First-principles data

At the GGA-PBEsol level, Sb on the Pb site (SbPb) (4-fold site) in PbHfO$_{3}$ (space group Pbam) (on 1 of 8 sublattice sites) shows a substitution energy of 1.9 eV.

According to SevenNet-0 (machine-learned potential), N substituting for S in Li5CuO2S (space group P4/mmm) (1 in 4) has a substitution energy of 3.5 eV.

At the r²SCAN level, Sn on the Al site (SnAl) in ordered Sc$_{0.25}$Ga$_{0.5}$Al$_{0.25}$N (space group P$\bar{4}$2m) (on 1 of 4 sublattice sites) (remark: doubtful: it includes the strain energy of another functional's geometry) shows a substitution energy of 4.9 eV.

According to PBE+D3(BJ), Br on the Se site (BrSe) in ordered GaTe$_{0.25}$Se$_{0.25}$S$_{0.5}$ (space group P3m1) (on 1 of 4 sublattice sites) has a substitution energy of 0.8 eV.

At the SCAN level, Hf on the Ti site (HfTi) (next to 3 S and 3 Se) in Ti$_{3}$SeS$_{2}$ (space group P$\bar{6}$m2) (on 1 of 12 sublattice sites) (remark: doubtful: it includes the strain energy of another functional's geometry) shows a substitution energy of 0.1 eV.

At the GGA-PBE level, N on the O site (NO) (next to 3 Mg and 3 Zn) in ordered Mg$_{0.75}$Zn$_{0.25}$O (space group P2$_{1}$/m) (on 1 of 16 sublattice sites) shows a substitution energy of 5.0 eV.

At the GGA-PBEsol level, P on the S site (PS) in a sheet of WSSe (on 1 of 12 sublattice sites) (remark: doubtful) shows a substitution energy of 2.0 eV.

According to DFT-LDA, P substituting for Te in Cd2SeTe (space group P3m1) (1 in 9) has a substitution energy of 1.3 eV.

At the r²SCAN+rVV10 level, Sb substituting for Se (next to 2 Sn and 1 Ta) in TaSnS2Se2 (space group Pm) (1 in 8) (remark: doubtful: it includes the strain energy of another functional's geometry) shows a substitution energy of 1.5 eV.

According to optB88-vdW, Cs on a lattice site (CsBa) in Ba-I (on 1 of 32 sublattice sites) (remark: doubtful: it includes the strain energy of another functional's geometry) has a substitution energy of 0.6 eV.

At the PBE+D4 level, Se substituting for P in Al4P2AsSb (space group P-42m) (1 in 8) (remark: doubtful: it includes the strain energy of another functional's geometry) shows a substitution energy of 0.3 eV.

According to rVV10, As on the Si site (AsSi) (site 2 of 2) in Ge$_{5}$Si (space group P3m1) (on 1 of 6 sublattice sites) (remark: doubtful: it includes the strain energy of another functional's geometry) has a substitution energy of 0.2 eV.